Simulation summary

Task: estimate the r2SCAN result for orthorhombic CaTiO₃ (Pnma, #62).
Answer: elastic shear modulus 113 GPa and elastic modulus (E) 283 GPa
In the lab, CaTiO3 (Pnma) shows a shear modulus of 104 GPa (perovskite).

Task: estimate the r2SCAN+rVV10 result for CuTh₄Se₃ (I4/mmm, #139).
Answer: elastic shear modulus 42 GPa and elastic modulus (E) 111 GPa

Task: estimate the r2SCAN+rVV10 result for Bi₂Ga₂Se₅ (P3̄m1, #164).
Answer: elastic shear modulus 19 GPa and elastic modulus (E) 50 GPa

Q: What does r2SCAN give for MgV₄W₅ (P4/mmm, #123)?
A: The elastic shear modulus is 46 GPa and the elastic modulus (E) is 127 GPa.

Task: estimate the r2SCAN result for Zr₅Te₆ (P3̄m1, #164).
Answer: elastic shear modulus 45 GPa and elastic modulus (E) 113 GPa

Task: estimate the r2SCAN+rVV10 result for MgSn(BO₃)₂ (R3̄, #148).
Answer: elastic shear modulus 93 GPa and elastic modulus (E) 234 GPa

Task: estimate the r2SCAN+rVV10 result for Ag₂HgSnTe₂S₂ (C2, #5).
Answer: elastic shear modulus 13 GPa and elastic modulus (E) 35 GPa

Q: What does r2SCAN give for Ni₄Ga₃Ge (R3, #146)?
A: The elastic shear modulus is 75 GPa and the elastic modulus (E) is 196 GPa.

Q: What does r2SCAN+rVV10 give for HgCdSn₂Sb₄ (I4̄, #82)?
A: The elastic shear modulus is 20 GPa and the elastic modulus (E) is 53 GPa.

Task: estimate the r2SCAN result for W₂SbAs₃O₁₂ (Pm, #6).
Answer: elastic shear modulus 42 GPa and elastic modulus (E) 103 GPa

Task: estimate the r2SCAN+rVV10 result for Pb₃CdSe₄ (R3̄m, #166).
Answer: elastic shear modulus 25 GPa and elastic modulus (E) 65 GPa

Task: estimate the r2SCAN+rVV10 result for monazite-type CaSeO₄.
Answer: elastic shear modulus 36 GPa and elastic modulus (E) 94 GPa

Q: What does r2SCAN give for Lu₆UO₁₂ (R3̄, #148)?
A: The elastic shear modulus is 63 GPa and the elastic modulus (E) is 166 GPa.

Task: estimate the r2SCAN+D4 result for Y₂SiI₂ (R3̄m, #166).
Answer: elastic shear modulus 15 GPa and elastic modulus (E) 37 GPa

Task: estimate the r2SCAN+rVV10 result for ScTe₃ (P2₁/m, #11).
Answer: elastic shear modulus 15 GPa and elastic modulus (E) 39 GPa

Q: What does r2SCAN give for Sc4PtZn3 (Pmmm)?
A: The elastic shear modulus is 53 GPa and the elastic modulus (E) is 133 GPa.

Task: estimate the r2SCAN result for Hf2TiN (Immm).
Answer: elastic shear modulus 90 GPa and elastic modulus (E) 229 GPa

Task: estimate the r2SCAN result for ThSc4 (Cmmm).
Answer: elastic shear modulus 37 GPa and elastic modulus (E) 91 GPa

Q: What does r2SCAN+rVV10 give for Al₂SbP (I4̄2d, #122)?
A: The elastic shear modulus is 41 GPa and the elastic modulus (E) is 103 GPa.

Q: What does r2SCAN give for Sc₂InSn₃ (I4₁/amd, #141)?
A: The elastic shear modulus is 42 GPa and the elastic modulus (E) is 105 GPa.

Q: What does r2SCAN give for Th₂IrAu (R3̄m, #166)?
A: The elastic shear modulus is 12 GPa and the elastic modulus (E) is 36 GPa.

Task: estimate the r2SCAN result for Ca₂Rh₃Au (R3̄m, #166).
Answer: elastic shear modulus 53 GPa and elastic modulus (E) 140 GPa

Task: estimate the r2SCAN result for Bi₄CdO₉ (P2/c, #13).
Answer: elastic shear modulus 38 GPa and elastic modulus (E) 100 GPa

Task: estimate the r2SCAN result for InNb₃N₄ (Pm3̄m, #221).
Answer: elastic shear modulus 68 GPa and elastic modulus (E) 188 GPa

Task: estimate the r2SCAN result for CuAu₃ (Pm3̄m, #221).
Answer: elastic shear modulus 29 GPa and elastic modulus (E) 81 GPa

Task: estimate the r2SCAN+U result for Cu₆Mn₉O₂₀ (P1̄, #2).
Answer: elastic shear modulus 56 GPa and elastic modulus (E) 151 GPa

Task: estimate the r2SCAN result for CaPt₆P₂ (Pa3̄, #205).
Answer: elastic shear modulus 49 GPa and elastic modulus (E) 134 GPa

Task: estimate the r2SCAN result for Ca₃SnH₂ (Cmcm, #63).
Answer: elastic shear modulus 28 GPa and elastic modulus (E) 67 GPa

Task: estimate the r2SCAN+rVV10 result for Zn₃Al₂Te₆ (R3, #146).
Answer: elastic shear modulus 22 GPa and elastic modulus (E) 55 GPa

Q: What does r2SCAN give for Sc₂Rh₃In (P3̄m1, #164)?
A: The elastic shear modulus is 73 GPa and the elastic modulus (E) is 190 GPa.

Task: estimate the r2SCAN result for Y₂Zn₁₅Ga₂ (R3̄m, #166).
Answer: elastic shear modulus 61 GPa and elastic modulus (E) 149 GPa

Q: What does r2SCAN give for CsCl-type ScPd?
A: The elastic shear modulus is 40 GPa and the elastic modulus (E) is 107 GPa.